With r2SCAN, we obtain for La3IrPd2 (Cmmm) an electrons per atom (filled shells, La 5d) of 2.1, a band centre from the Fermi level (filled shells, La 5d) of -2.62 eV, an electrons per atom (filled shells, La 4f) of 0.2, a band centre from the Fermi level (filled shells, La 4f) of -2.25 eV, an electrons per atom (filled shells, Ir 5d) of 8.0 and a band centre from the Fermi level (filled shells, Ir 5d) of -2.47 eV. With r2SCAN, we obtain for ScHfAg4 (P4/mmm) an electrons per atom (filled shells, Sc 3d) of 1.9, a band centre from the Fermi level (filled shells, Sc 3d) of -2.07 eV, an electrons per atom (filled shells, Hf 5d) of 3.2, a band centre from the Fermi level (filled shells, Hf 5d) of -2.32 eV, an electrons per atom (filled shells, Ag 4d) of 9.7 and a band centre from the Fermi level (filled shells, Ag 4d) of -5.43 eV. Calculations on Ca2YMgTe4 (P2/m) with r2SCAN+rVV10 yield an electrons per atom (filled shells, Y 4d) of 2.2, an electrons per atom (filled shells, Te 5s) of 1.8, a band centre from the Fermi level (filled shells, Te 5s) of -12.59 eV, an electrons per atom (filled shells, Te 5p) of 5.1 and a band centre from the Fermi level (filled shells, Te 5p) of -4.17 eV. Calculations on CeRh4B4 (P42/nmc) with r2SCAN yield an electrons per atom (filled shells, B 2p) of 2.4 and a band centre from the Fermi level (filled shells, B 2p) of -4.58 eV. With r2SCAN, we obtain for CaIr2Al9 (P6/mmm) an electrons per atom (filled shells, Ir 5d) of 8.2, a band centre from the Fermi level (filled shells, Ir 5d) of -4.21 eV, an electrons per atom (filled shells, Al 3p) of 2.2 and a band centre from the Fermi level (filled shells, Al 3p) of -3.82 eV. Calculations on Na2TiPoO6 (R3) with r2SCAN yield an electrons per atom (filled shells, Ti 3d) of 1.9, a band centre from the valence band top (filled shells, Ti 3d) of -2.23 eV, an electrons per atom (filled shells, Po 6p) of 1.3, a band centre from the valence band top (filled shells, Po 6p) of -4.12 eV, an electrons per atom (filled shells, O 2p) of 5.0 and a band centre from the valence band top (filled shells, O 2p) of -1.45 eV. Calculations on Na5TlO4 (Pbca) with r2SCAN yield an electrons per atom (filled shells, Tl 6s) of 1.0, a band centre from the valence band top (filled shells, Tl 6s) of -4.88 eV, an electrons per atom (filled shells, Tl 6p) of 0.9, a band centre from the valence band top (filled shells, Tl 6p) of -1.68 eV, an electrons per atom (filled shells, O 2p) of 5.2 and a band centre from the valence band top (filled shells, O 2p) of -0.77 eV. With r2SCAN, we obtain for La3CuIn3 (C2/m) an electrons per atom (filled shells, In 5s) of 1.2, a band centre from the Fermi level (filled shells, In 5s) of -5.38 eV, an electrons per atom (filled shells, In 5p) of 2.3 and a band centre from the Fermi level (filled shells, In 5p) of -1.45 eV. Calculations on In3Se (Imm2) with r2SCAN+rVV10 yield an electrons per atom (filled shells, In 5s) of 1.3, a band centre from the Fermi level (filled shells, In 5s) of -4.80 eV, an electrons per atom (filled shells, In 5p) of 1.6, an electrons per atom (filled shells, Se 4p) of 4.4 and a band centre from the Fermi level (filled shells, Se 4p) of -3.27 eV. With r2SCAN+U, we obtain for Pb2V5O12 (P2/c) an electrons per atom (filled shells, Pb 6s) of 1.9, a band centre from the valence band top (filled shells, Pb 6s) of -6.39 eV, an electrons per atom (filled shells, Pb 6p) of 0.8, a band centre from the valence band top (filled shells, Pb 6p) of -4.78 eV, an electrons per atom (filled shells, V 3d) of 3.0 and a band centre from the valence band top (filled shells, V 3d) of -3.57 eV. Calculations on La3Ru (Cmcm) with r2SCAN yield an electrons per atom (filled shells, La 5d) of 2.2, a band centre from the Fermi level (filled shells, La 5d) of -1.53 eV, an electrons per atom (filled shells, La 4f) of 0.2, a band centre from the Fermi level (filled shells, La 4f) of -1.50 eV, an electrons per atom (filled shells, Ru 4d) of 7.4 and a band centre from the Fermi level (filled shells, Ru 4d) of -2.12 eV. With r2SCAN, we obtain for Ag4Au3In (C2/m) an electrons per atom (filled shells, In 5p) of 2.5 and a band centre from the Fermi level (filled shells, In 5p) of -3.94 eV. With r2SCAN+rVV10, we obtain for CsHICl (Pm) an electrons per atom (filled shells, Cs 5p) of 6.0, a band centre from the valence band top (filled shells, Cs 5p) of -7.21 eV, an electrons per atom (filled shells, H 1s) of 0.6, a band centre from the valence band top (filled shells, H 1s) of -5.91 eV, an electrons per atom (filled shells, I 5p) of 5.6 and a band centre from the valence band top (filled shells, I 5p) of -0.46 eV. With r2SCAN+rVV10, we obtain for C13H9IN2O6 (P-1) an electrons per atom (filled shells, C 2p) of 2.6, a band centre from the valence band top (filled shells, C 2p) of -5.14 eV, an electrons per atom (filled shells, H 1s) of 0.6, a band centre from the valence band top (filled shells, H 1s) of -6.38 eV, an electrons per atom (filled shells, O 2p) of 4.6 and a band centre from the valence band top (filled shells, O 2p) of -3.32 eV. With r2SCAN, we obtain for Ca3Pd2Pt (Cmmm) an electrons per atom (filled shells, Pd 4d) of 9.7, a band centre from the Fermi level (filled shells, Pd 4d) of -2.60 eV, an electrons per atom (filled shells, Pt 5d) of 9.5 and a band centre from the Fermi level (filled shells, Pt 5d) of -2.73 eV. With r2SCAN+rVV10, we obtain for MnPt3Se8 (R-3m) an electrons per atom (filled shells, Mn 3d) of 5.3, a band centre from the valence band top (filled shells, Mn 3d) of -3.55 eV, an electrons per atom (filled shells, Pt 5d) of 8.4, a band centre from the valence band top (filled shells, Pt 5d) of -4.19 eV, an electrons per atom (filled shells, Se 4p) of 4.3 and a band centre from the valence band top (filled shells, Se 4p) of -3.38 eV. With r2SCAN, we obtain for CrFe2Pt (P4/mmm) an electrons per atom (filled shells, Cr 3d) of 4.9, a band centre from the Fermi level (filled shells, Cr 3d) of -2.76 eV, an electrons per atom (filled shells, Fe 3d) of 6.7, a band centre from the Fermi level (filled shells, Fe 3d) of -3.07 eV, an electrons per atom (filled shells, Pt 5d) of 9.0 and a band centre from the Fermi level (filled shells, Pt 5d) of -4.43 eV. With r2SCAN, we obtain for Cs3NaRe6(CN)6S8 (Pmna) an electrons per atom (filled shells, Cs 5p) of 6.0, a band centre from the valence band top (filled shells, Cs 5p) of -7.66 eV, an electrons per atom (filled shells, Re 5d) of 5.5, a band centre from the valence band top (filled shells, Re 5d) of -3.00 eV, an electrons per atom (filled shells, C 2p) of 2.5 and a band centre from the valence band top (filled shells, C 2p) of -4.02 eV. Calculations on ScNbB4 (Immm) with r2SCAN yield an electrons per atom (filled shells, Sc 3d) of 1.9, a band centre from the Fermi level (filled shells, Sc 3d) of -3.50 eV, an electrons per atom (filled shells, Nb 4d) of 4.0, a band centre from the Fermi level (filled shells, Nb 4d) of -3.83 eV, an electrons per atom (filled shells, B 2p) of 2.5 and a band centre from the Fermi level (filled shells, B 2p) of -4.98 eV. Calculations on Tl2HgMnCl6 (C2/m) with r2SCAN+U+rVV10 yield an electrons per atom (filled shells, Tl 6s) of 2.0, a band centre from the valence band top (filled shells, Tl 6s) of -3.49 eV, an electrons per atom (filled shells, Tl 6p) of 0.7, an electrons per atom (filled shells, Hg 5d) of 10, a band centre from the valence band top (filled shells, Hg 5d) of -6.13 eV and an electrons per atom (filled shells, Mn 3d) of 5.2. Calculations on Ca2UHfN4 (P2/m) with r2SCAN yield an electrons per atom (filled shells, N 2p) of 4.2 and a band centre from the Fermi level (filled shells, N 2p) of -3.82 eV. With r2SCAN, we obtain for Ca3La4O9 (R3) an electrons per atom (filled shells, La 5d) of 1.3, a band centre from the valence band top (filled shells, La 5d) of -1.84 eV, an electrons per atom (filled shells, La 4f) of 0.2, a band centre from the valence band top (filled shells, La 4f) of -1.02 eV, an electrons per atom (filled shells, O 2p) of 4.9 and a band centre from the valence band top (filled shells, O 2p) of -1.27 eV. With r2SCAN+rVV10, we obtain for CeY2In3Te6 (C2/m) an electrons per atom (filled shells, Ce 5d) of 1.8, an electrons per atom (filled shells, Ce 4f) of 1.2, a band centre from the valence band top (filled shells, Ce 4f) of -0.93 eV, an electrons per atom (filled shells, Y 4d) of 1.8, an electrons per atom (filled shells, In 5s) of 1.9 and a band centre from the valence band top (filled shells, In 5s) of -4.25 eV. Calculations on Ca3PtGa3Si2 (P-62m) with r2SCAN yield an electrons per atom (filled shells, Pt 5d) of 9.1, a band centre from the Fermi level (filled shells, Pt 5d) of -3.23 eV, an electrons per atom (filled shells, Ga 4s) of 1.2, a band centre from the Fermi level (filled shells, Ga 4s) of -6.42 eV, an electrons per atom (filled shells, Ga 4p) of 2.4 and a band centre from the Fermi level (filled shells, Ga 4p) of -3.11 eV. With r2SCAN, we obtain for Ti6VAl3 (P21/m) an electrons per atom (filled shells, Ti 3d) of 3.0, a band centre from the Fermi level (filled shells, Ti 3d) of -1.37 eV, an electrons per atom (filled shells, V 3d) of 3.8, a band centre from the Fermi level (filled shells, V 3d) of -1.62 eV, an electrons per atom (filled shells, Al 3p) of 2.5 and a band centre from the Fermi level (filled shells, Al 3p) of -2.64 eV. With r2SCAN, we obtain for Y2NiIr3Ge4 (P-4m2) an electrons per atom (filled shells, Y 4d) of 2.0, a band centre from the Fermi level (filled shells, Y 4d) of -2.76 eV, an electrons per atom (filled shells, Ni 3d) of 8.9, a band centre from the Fermi level (filled shells, Ni 3d) of -2.13 eV, an electrons per atom (filled shells, Ir 5d) of 8.1 and a band centre from the Fermi level (filled shells, Ir 5d) of -3.17 eV. With r2SCAN, we obtain for HoCuPb (P6_3/mmc) an electrons per atom (filled shells, Pb 6p) of 3.3 and a band centre from the Fermi level (filled shells, Pb 6p) of -2.67 eV. With r2SCAN, we obtain for Nb6MoRh (Pm-3) an electrons per atom (filled shells, Nb 4d) of 4.2, a band centre from the Fermi level (filled shells, Nb 4d) of -2.03 eV, an electrons per atom (filled shells, Mo 4d) of 5.2, a band centre from the Fermi level (filled shells, Mo 4d) of -1.92 eV, an electrons per atom (filled shells, Rh 4d) of 8.1 and a band centre from the Fermi level (filled shells, Rh 4d) of -3.09 eV. Calculations on SrMg2InSn (I4mm) with r2SCAN yield an electrons per atom (filled shells, In 5s) of 1.5, a band centre from the Fermi level (filled shells, In 5s) of -5.83 eV, an electrons per atom (filled shells, In 5p) of 3.3, a band centre from the Fermi level (filled shells, In 5p) of -1.97 eV, an electrons per atom (filled shells, Sn 5s) of 1.6 and a band centre from the Fermi level (filled shells, Sn 5s) of -7.65 eV. Calculations on La3Zr7Ir4 (C2/m) with r2SCAN yield an electrons per atom (filled shells, Ir 5d) of 7.9 and a band centre from the Fermi level (filled shells, Ir 5d) of -3.08 eV. With r2SCAN, we obtain for Sc4GeSbTe2 (P2/m) an electrons per atom (filled shells, Sc 3d) of 1.8, a band centre from the Fermi level (filled shells, Sc 3d) of -2.64 eV, an electrons per atom (filled shells, Ge 4s) of 1.5, a band centre from the Fermi level (filled shells, Ge 4s) of -8.61 eV, an electrons per atom (filled shells, Ge 4p) of 3.5 and a band centre from the Fermi level (filled shells, Ge 4p) of -2.16 eV. With r2SCAN, we obtain for YZrP2 (P4/mmm) an electrons per atom (filled shells, Y 4d) of 2.2, an electrons per atom (filled shells, Zr 4d) of 2.9, a band centre from the Fermi level (filled shells, Zr 4d) of -3.28 eV, an electrons per atom (filled shells, P 3p) of 3.9 and a band centre from the Fermi level (filled shells, P 3p) of -3.50 eV.